formula & case & functional & remark & result \\
\hline
gas-phase reaction SnMe3(NH2) → SnMe3 + NH2 & - & PBE0-D3(BJ) & not checked against measurements & bond dissociation enthalpy, ΔH_298 312.5 kJ mol⁻¹; reaction entropy at 298 K and 1 bar 148 J/(mol K) \\
the gas-phase reaction P(tBu)3 → P(tBu)2 + tBu & - & ωB97M-V//PBE0-D3(BJ) & - & bond dissociation enthalpy, ΔH_298 229.6 kJ mol⁻¹; Gibbs free energy of reaction at 298 K and 1 bar 159 kJ mol⁻¹; Gibbs free energy of reaction at 500 K and 1 bar 112 kJ mol⁻¹; Gibbs free energy of reaction at 700 K and 1 bar 66 kJ mol⁻¹ \\
gas-phase reaction Ti(NMe2)3(OEt) → Ti(NMe2)3 + OEt & - & CCSD(T)//PBE0-D3(BJ) & not checked against measurements & bond dissociation enthalpy, ΔH_298 459.7 kJ mol⁻¹ \\
the gas-phase reaction BMe3(NMe3) → BMe3 + NMe3 & - & PBE0-D3(BJ) & this method missed its lab check & bond dissociation enthalpy, ΔH_298 66.4 kJ mol⁻¹; reaction entropy at 298 K and 1 bar 204 J/(mol K) \\
gas-phase reaction AlMeF2 → AlF2 + Me & - & r2SCAN-D4//PBE0-D3(BJ) & not checked against measurements & bond dissociation enthalpy, ΔH_298 330.1 kJ mol⁻¹ \\
the gas-phase reaction Si(nPr)(OMe)3 → Si(OMe)3 + nPr & - & r2SCAN-D4//PBE0-D3(BJ) & - & bond dissociation enthalpy, ΔH_298 355.4 kJ mol⁻¹ \\
gas-phase reaction BCl2(OH) → BCl2 + OH & - & ωB97M-V//PBE0-D3(BJ) & not checked against measurements & bond dissociation enthalpy, ΔH_298 621.6 kJ mol⁻¹; Gibbs free energy of reaction at 298 K and 1 bar 574 kJ mol⁻¹; Gibbs free energy of reaction at 500 K and 1 bar 542 kJ mol⁻¹; Gibbs free energy of reaction at 700 K and 1 bar 510 kJ mol⁻¹ \\
gas-phase reaction Sr(Me-amd)2 → Sr(Me-amd) + Me-amd & Me-amd: N,N'-dimethylacetamidinato & CCSD(T)//PBE0-D3(BJ) & not checked against measurements; the program warned about an electronic state & bond dissociation enthalpy, ΔH_298 419.5 kJ mol⁻¹ \\
gas-phase reaction Ga(NH2) → Ga + NH2 & - & ωB97M-V//PBE0-D3(BJ) & not checked against measurements & bond dissociation enthalpy, ΔH_298 358.9 kJ mol⁻¹; Gibbs free energy of reaction at 298 K and 1 bar 326 kJ mol⁻¹; Gibbs free energy of reaction at 500 K and 1 bar 303 kJ mol⁻¹; Gibbs free energy of reaction at 700 K and 1 bar 279 kJ mol⁻¹ \\
gas-phase reaction WCl5(AsH3) → WCl5 + AsH3 & - & CCSD(T)//PBE0-D3(BJ) & spin-orbit coupling is treated only roughly & bond dissociation enthalpy, ΔH_298 48.7 kJ mol⁻¹ \\
the gas-phase reaction GaMe2(NSi2H6) → GaMe2 + NSi2H6 & NSi2H6: disilylamido & r2SCAN-D4//PBE0-D3(BJ) & not checked against measurements & bond dissociation enthalpy, ΔH_298 394.5 kJ mol⁻¹ \\
gas-phase reaction AlMe3(NHMe2) → AlMe3 + HNMe2 & - & PBE0-D3(BJ) & this method missed its lab check & bond dissociation enthalpy, ΔH_298 114.8 kJ mol⁻¹; reaction entropy at 298 K and 1 bar 173 J/(mol K) \\